First-principles data

At the r2SCAN level, ScEu2SbO6 (Fm-3m) shows a Eu 5d orbital occupancy per atom of 0.7, a mean energy of the filled europium 5d states measured from the valence band edge of -5.98 eV, a Eu 4f orbital occupancy per atom of 7.0, a mean energy of the filled europium 4f states measured from the valence band edge of -0.12 eV, a Sc 3d orbital occupancy per atom of 1.2 and a mean energy of the filled scandium 3d states measured from the valence band edge of -6.59 eV.
According to r2SCAN, La3Ru2In2 (Pnma) has a La 5d partial density of states at the Fermi level per eV per La atom of 0.45, a La 4f partial density of states at the Fermi level per eV per La atom of 0.063, a Ru 4d partial density of states at the Fermi level per eV per Ru atom of 0.47, an In 5s partial density of states at the Fermi level per eV per In atom of 0.033 and an In 5p partial density of states at the Fermi level per eV per In atom of 0.40.
At the r2SCAN+rVV10 level, Fr2HBr (R-3m) shows a distance to the convex hull of 41 meV atom⁻¹, a theoretical density of 5.33 g/cc and a formation energy E_f calculated with spin–orbit coupling (SOC) of -1.071 eV per atom.
At the r2SCAN level, ordered Ga0.25Al0.75P (P-43m) shows an elastic constant C11 of 138 GPa, an elastic constant C12 of 65.4 GPa and an elastic constant C44 of 68.0 GPa.
According to r2SCAN, Y6CS5 (C2/m) has a volume-specific absorption cross-section σ_abs/V of a small sphere in H₂O (400–700 nm) of 35 μm²/μm³ and a volume-specific absorption cross-section σ_abs/V of a small sphere in H₂O (700–1350 nm) of 12 μm²/μm³.
According to r2SCAN+rVV10, LiRb2SbBr6 (Fm-3m) has a Li–Br nearest-neighbor distance of 2.67 Å, a Sb–Br nearest-neighbor distance of 2.77 Å and a Rb–Br nearest-neighbor distance of 3.85 Å.
According to r2SCAN, TaIrRhO6 (P4_2nm) has a magnitude of the Ir spin magnetic moment with spin-orbit coupling of 0.31 μ_B and a total spin moment (SOC included) of 0.88 μB per formula unit.
At the r2SCAN level, SnPt2Y2 (P4/mbm) shows a volume per atom of 21.9 A^3/atom.
According to r2SCAN, FeWNb2 (P4/mmm) has an imaginary part of the interband dielectric function at 3 eV of 20 and an imaginary part of the interband dielectric function at 5 eV of 16.
According to r2SCAN, In5Ag6Mg (C2/m) has a product of resistivity and electron mean free path along the least favourable axis of 14.0 ×10⁻¹⁶ Ω m².
According to r2SCAN, CrVNb (Imma) has an enthalpy of formation of -0.01 eV per atom.
According to r2SCAN, Ga2RhCa (Cmcm) has an imaginary part of the interband dielectric function at 3 eV of 9.2 and an imaginary part of the interband dielectric function at 5 eV of 5.0.
According to r2SCAN, Ga2NiSc5 (Pbam) has an enthalpy of formation of -0.49 eV per atom.
According to r2SCAN, AlIn3Sr3 (C2/m) has an elastic constant C46 of 2.3 GPa.
At the r2SCAN+rVV10 level, NaCl-type holmium bismuthide shows a Drude plasma energy ħΩ_p of 2.40 eV, a root-mean-square Fermi velocity of 7.63 ×10⁵ m/s and a λ × ρ0 of 66.3 ×10⁻¹⁶ Ω m².
At the r2SCAN+rVV10 level, anti-Ruddlesden-Popper Ca4Sb2O shows an electric field gradient (EFG) Vzz at antimony nuclei of -2.96 ×10²¹ V/m², a (Vxx − Vyy)/Vzz at the Sb site of 0.00, an absolute value of eQV_zz/h at the antimony nucleus of 38.9 MHz, a highest nuclear quadrupole resonance frequency of antimony of 11.7 MHz, an electric field gradient (EFG) Vzz at oxygen nuclei of 3.22 ×10²¹ V/m² and a (Vxx − Vyy)/Vzz at the O site of 0.00.
At the r2SCAN level, Sr2InGeS5 (Cmc21) shows an enthalpy of formation of -1.40 eV per atom.
According to r2SCAN+rVV10, C22H14O3 (Cc) has an average volume of carbon atoms by Bader partitioning of 10.7 Å^3, an average volume of hydrogen atoms by Bader partitioning of 6.4 Å^3 and an average volume of oxygen atoms by Bader partitioning of 14.9 Å^3.
According to r2SCAN, Ga2Cu9Sc3 (Immm) has a density of states at the Fermi level of 0.47 per eV per atom.
According to r2SCAN+rVV10, SnLaLiTe3 (P2_1/m) has an absolute value of eQV_zz/h at the lanthanum nucleus of 27.7 MHz, a highest nuclear quadrupole resonance frequency of lanthanum of 5.73 MHz, an electric field gradient (EFG) Vzz at tin nuclei of -5.41 ×10²¹ V/m² and a (Vxx − Vyy)/Vzz at the Sn site of 0.46.
At the r2SCAN level, Ag10YBa (Pmmm) shows an electric field gradient (EFG) Vzz at barium nuclei of 8.79 ×10²¹ V/m², a (Vxx − Vyy)/Vzz at the Ba site of 0.00, an absolute value of eQV_zz/h at the barium nucleus of 50.2 MHz, a highest nuclear quadrupole resonance frequency of barium of 25.1 MHz, an electric field gradient (EFG) Vzz at yttrium nuclei of 6.54 ×10²¹ V/m² and a (Vxx − Vyy)/Vzz at the Y site of 0.33.
At the r2SCAN shifted to the HSE06 gap level, EuNd3O4Cl4 (Pmm2) shows a na(589 nm) of 2.04, a refractive index at 589 nm for light polarized along b of 1.99 and a refractive index for 589 nm light polarised parallel to the c-axis of 1.92.
According to HSE06, Pu2NpK2S6 (C2/m) has a calculated Eg of 1.91 eV.
At the r2SCAN level, PtPd2Sr (R-3m) shows an unscreened free-carrier plasma energy ħω_p of 2.58 eV, a lowest bare plasma energy over all polarisations of 2.40 eV, a ħω of the lowest plasmon of 8.53 eV, a LSPR quality factor −ε′/ε″ (λ = 633 nm) of 0.18, a solar absorptivity of the opaque material of 41 % and a visible light transmission (VLT) through a 10 nm film of 25 %.
According to r2SCAN+U+rVV10, Ti2NaI6 (C2) has a volume per atom of 35.5 A^3/atom.
At the r2SCAN level, In2Ir4CaGe4 (I-42m) shows an electron effective mass of 0.92 mₑ.
According to r2SCAN, Zn2CuPd6 (P4_2/mnm) has an optical reflectivity R at 450 nm of 56 %, an optical reflectivity R at 550 nm of 59 %, an optical reflectivity R at 633 nm of 62 % and an optical reflectivity R at 650 nm of 62 %.
According to r2SCAN, ZrScGe (I4/mmm) has a Sc 3d orbital occupancy per atom of 2.0, a Sc 3d-band center vs. EF (occupied states) of -1.60 eV, a Zr 4d orbital occupancy per atom of 3.0, a Zr 4d-band center vs. EF (occupied states) of -1.67 eV, a Ge 4s orbital occupancy per atom of 1.4 and a Ge 4s-band center vs. EF (occupied states) of -8.84 eV.
At the r2SCAN level, Cd2La2SbPO2 (P4mm) shows a Sb 5s orbital occupancy per atom of 1.7, a mean energy of the filled antimony 5s states measured from the valence band edge of -9.17 eV, a Sb 5p orbital occupancy per atom of 4.3, a mean energy of the filled antimony 5p states measured from the valence band edge of -2.24 eV, a P 3p orbital occupancy per atom of 4.4 and a mean energy of the filled phosphorus 3p states measured from the valence band edge of -2.66 eV.
According to r2SCAN, AlW3 (Pm-3n) (remark: metallic, and in good metals electrons carry most of the heat) has a B/G of 1.73, a longitudinal sound velocity vL of 5.51 km/s, a speed of sound (transverse waves) of 3.15 km/s, a mean acoustic wave velocity of 3.50 km/s, a Debye temperature θD of 419 K and a κ_min of 1.1 W/mK.
At the r2SCAN+rVV10 level, OsFr4O4 (I4/m) shows a distance to the convex hull of 0.0 meV atom⁻¹, a theoretical density of 8.29 g/cc and a formation energy E_f calculated with spin–orbit coupling (SOC) of -1.397 eV per atom.
According to r2SCAN, GaPt5Mg4 (P4/mmm) has an electric field gradient (EFG) Vzz at gallium nuclei of -2.24 ×10²¹ V/m², a (Vxx − Vyy)/Vzz at the Ga site of 0.00, an absolute value of eQV_zz/h at the gallium nucleus of 9.26 MHz and a highest nuclear quadrupole resonance frequency of gallium of 4.63 MHz.